DFT results

Compound & Space group & Method & Lowest optical phonon at the zone centre (negative if imaginary) [cm⁻¹] \\
\hline
Cs₂ScRuO₆ & Fm3̄m & DFT (PBEsol) & 118.8 \\